DFT results

formula  system  theory  remark  segregation energy ΔE_seg from a bulk Ru substitutional site (negative if bound) [eV]
F at the symmetric [1-210] tilt grain boundary with (10-13) boundary plane in hcp Ru  one solute per 0.67 nm² of GB, occupying the Ru site that is most compressed  DFT (r2SCAN)  this method missed its lab check  -0.51
S at the coincidence interface of Ru(0001) with Ta-terminated WC-type TaN(0001)  substituting on the most compressed Ru site, one solute atom per 1.01 nm², matched at 16:13 surface cells, rotated by 13.9°, TaN strained by 2.2% and 2.2%  DFT (r2SCAN)  not checked against measurements; an idealized interface, with no sites tried inside the TaN  -0.57